First-principles data

Within r2SCAN, the orthorhombic RuSi2 (101) surface in Cmce, No. 64 is found to have a specific surface energy of 1.67 J/m². Within r2SCAN, the (111) surface of PmIrSi2 in Cmcm is found to have a specific surface energy of 1.49 J/m². the tetragonal IrTa4 (211) surface in I4/m, No. 87 was studied in r2SCAN, where its specific surface energy equals 2.92 J/m². the orthorhombic CuLa3Sn2 (013) surface in Pnma, No. 62 was studied in r²SCAN+rVV10, where its specific surface energy equals 0.98 J/m². the tetragonal Al9Pd2Sr (100) surface in I4_1/amd, No. 141 was studied in r2SCAN, where its specific surface energy equals 0.95 J/m². Within r2SCAN, the rhombohedral Cu4Te4Ti (10-14) surface in R3m, No. 160 is found to have a specific surface energy of 0.50 J/m². the orthorhombic B6Fe5 (151) surface in Cmmm, No. 65 was studied in r²SCAN+rVV10, where its specific surface energy equals 2.41 J/m². Within r2SCAN, the (10-13) surface of Mo2N in P63/mmc is found to have a specific surface energy of 2.87 J/m². Within r²SCAN+rVV10, the orthorhombic BaHfS3 (101) surface in Pnma, No. 62 (remark: may be polar) is found to have a specific surface energy of 0.78 J/m². Within r2SCAN, the (01-12) surface of Hf2NbMn8Al in P3m1 is found to have a specific surface energy of 2.13 J/m². Within r2SCAN, the (102) surface of Sr5Ca3Si4 in Pm (remark: may be polar) is found to have a specific surface energy of 0.76 J/m². Within r²SCAN+rVV10, the (100) surface of Mn7ZnN2 in P4/mmm is found to have a specific surface energy of 1.65 J/m². The (10-12) surface of BaPb3O4 in P-62c was studied in r²SCAN+rVV10, where its specific surface energy equals 0.72 J/m². Within r2SCAN, the tetragonal GeLa2Ni4P3 (001) surface in P4mm, No. 99 (treated as non-magnetic) is found to have a specific surface energy of 1.25 J/m². The (1-32) surface of Ag16GaAl15Te8Se24 in P1 was studied in r2SCAN, where its specific surface energy equals 0.37 J/m². The (100) surface of ScZr4N in C2/c was studied in r2SCAN, where its specific surface energy equals 1.62 J/m².